First-principles data

DFT-LDA gives Se substituting for S in Pd3AgS4 (P42/m) (1 in 16) a calculated HOMO-LUMO gap of 0.000 eV.
DFT (PBEsol) gives a (10-10) slab of Al2GaAs3 (P6_3mc, No. 186) (6.9 Å film) a surface energy γ of 0.7 J/m2.
DFT (PBEsol) gives Au substituting for Pt (site 2 of 3) in Ca2MgPt4Ge3 (C222) (1 in 12) an energy of substitution of 0.9 eV.
DFT (PBEsol) predicts that a (100) slab of Zn2Ni5As (I4/mmm, No. 139) (5.4 Å film) has an electronic DOS in a window of about ±0.2 eV centered on the Fermi energy of 0.942 states/eV per atom.
DFT (PBEsol) predicts that a neutral Mg-on-Ca antisite (site 2 of 3) in Ca5Mg (P-6m2) (24-atom cell) has an electronic DOS in a window of about ±0.4 eV centered on the Fermi energy of 1.161 states/eV per atom.
PET-OMat-S (machine-learned potential) gives a neutral U vacancy in CoUBa2S6 (Fm-3m, No. 225) (40-atom cell, from the pure elements) an E_f of 6.9 eV.
r2SCAN meta-GGA gives YTi6Sn4 (R-3m) a volume of 20 Å³ per atom.
rev-vdW-DF2 gives a (010) slab of In4AuPdSr2 (Amm2, No. 38) (4.6 Å film) (remark: doubtful: it includes the strain energy of another functional's geometry) a surface energy γ of 0.9 J/m2.
HSE06 hybrid DFT predicts that a neutral O vacancy (site 2 of 2) in Ti2FeLiO6 (R3, No. 146) (40-atom cell) (remark: not the ground state; doubtful) has a calculated largest spacing between adjacent energy levels near the Fermi level of 0.854 eV.
HSE06 hybrid DFT predicts that the (100) surface of BaAl2Ge2 (I4/mmm) (8.5 Å film) (remark: doubtful) has an electronic DOS in a window of about ±0.2 eV centered on the Fermi energy of 0.335 states/eV per atom.
HSE06+D3(BJ) gives a N-for-S substitution (next to 3 Hf) in Sn2HfS2Se4 (P3m1, No. 156) (1 in 8) (remark: doubtful: a missing or small moment may come from starting with too little spin, or none) a calculated largest spacing between adjacent energy levels near the Fermi level of 1.174 eV, a net spin magnetisation per cell of 0.000 Bohr magnetons and a largest single-site spin moment (m_max) of 0.000 Bohr magnetons.
HSE06 hybrid DFT gives WCrCN (P3m1, No. 156) an electronic DOS in a window of about ±0.2 eV centered on the Fermi energy of 0.411 states/eV per atom and an average electron speed at the Fermi level of 4.189 10⁵ m/s.
MACE-MPA-0 (machine-learned potential) gives a (101) slab of In4Ir5Fe (P4/mmm, No. 123) (11.9 Å film) a surface energy γ of 1.7 J/m2.
revTPSS predicts that a (100) slab of CaB2C2 (I4/mcm, No. 140) (5.3 Å film) has a conduction band minimum below the vacuum level of 2.8 eV.
WC gives a (110) slab of AlPd2Y3 (P4/mmm, No. 123) (9.8 Å film) an electronic DOS in a window of about ±0.2 eV centered on the Fermi energy of 0.620 states/eV per atom.
HSE06 hybrid DFT predicts that the (11-20) surface of TaSnSe2 (P-6m2) (6.8 Å film) has a workfunction of 4.4 eV.
HSE06 hybrid DFT predicts that the (110) surface of NbCo2Cu (Fm-3m) (4.1 Å film) (remark: doubtful: it includes the strain energy of another functional's geometry) has a surface energy γ of 2.5 J/m2.
vdW-DF3-opt1 predicts that a neutral N interstitial in Sc5YS6 (C2/m, No. 12) (36-atom cell) has an electronic DOS in a window of about ±0.4 eV centered on the Fermi energy of 0.490 states/eV per atom.
DFT-LDA gives a neutral V vacancy in V2W (I4/mmm) (27-atom cell, V-rich) (remark: doubtful: it includes the strain energy of another functional's geometry) an E_f of 3.7 eV.
HSE06 hybrid DFT predicts that a Sn-for-Ge substitution in CuY3GeSe7 (P6_3, No. 173) (1 in 4) has an a of 10.24 Å, a unit cell dimension c of 6.225 Å, an average bond length at the dopant site (4 nearest neighbors) of 2.513 Å and a change in cell volume per atom of 1.160 %.
r2SCAN meta-GGA predicts that a neutral La vacancy (site 1 of 2) in YLa3Sb4 (Cmmm, No. 65) (32-atom cell, from the pure elements) has an E_f of 6.0 eV.
HSE06 hybrid DFT gives Rh8Mo (I4/mmm, No. 139) a calculated bandgap of 0.0 eV.
HSE06 hybrid DFT gives a P-for-N substitution in BiCsN (C2/m, No. 12) (1 in 8) (remark: doubtful: it includes the strain energy of another functional's geometry) an energy of substitution of 0.4 eV.
HSE06 hybrid DFT gives a (100) slab of CoNbP (Pnma, No. 62) (9.1 Å film) (remark: doubtful: it includes the strain energy of another functional's geometry) a surface energy γ of 2.9 J/m2.
HSEsol gives an In-for-Ge substitution (3-fold site) in Ge2SbSe3 (P-1, No. 2) (1 in 12) an electronic DOS in a window of about ±0.4 eV centered on the Fermi energy of 0.185 states/eV per atom.
mBEEF gives La3YSc2O6 (C2/m) (remark: doubtful: it includes the strain energy of another functional's geometry) an enthalpy of mixing ΔH_mix from the R-3m end members LaYO2 and LaScO2 of 2.848 meV/atom.
HSE06 hybrid DFT gives the (100) surface of BaSrSi (Pnma) (16.8 Å film) an ionisation energy of 1.9 eV.
r2SCAN meta-GGA predicts that SmMnSi (P4/nmm) (remark: doubtful: it relaxed to a cell whose proportions differ from the given one's by over 8%) has a volume of 21 Å³ per atom.
SCAN+rVV10 gives neutral antisite Co on the P sublattice in CoTa4P (I422, No. 97) (24-atom cell, from the pure elements) (remark: doubtful: it includes the strain energy of another functional's geometry) an E_f of 2.2 eV.
WC gives a (10-10) slab of Ag3Au2Y3 (P-62m, No. 189) (19.1 Å film) (remark: doubtful: it includes the strain energy of another functional's geometry) a surface energy γ of 1.7 J/m2.
HSE12s predicts that Y2Cu4GaAl3 (C222) has an electronic DOS in a window of about ±0.4 eV centered on the Fermi energy of 0.415 states/eV per atom.
MACE-MPA-0 (machine-learned potential) gives a neutral W vacancy (site 2 of 3) in TaW3S2Se6 (Pmm2) (24-atom cell, from the pure elements) (remark: doubtful: it includes the strain energy of another functional's geometry) an E_f of 3.8 eV.